First-principles data

magnesium tin nitride (Cm, #8); r²SCAN; conduction-band effective mass 0.15 m₀